First-principles data

The (1 2 1̄) surface of monoclinic Na₇EuBe₈SiO₄(AsO₄)₇ (space group C2) was studied in DFT-r2SCAN (remark: may be polar), where its surface energy equals 0.85 J/m2.
Within DFT-r2SCAN, the (2 1 1) surface of cubic Hf₂ReRh (space group Fm3̄m) is found to have a surface energy of 2.81 J/m2.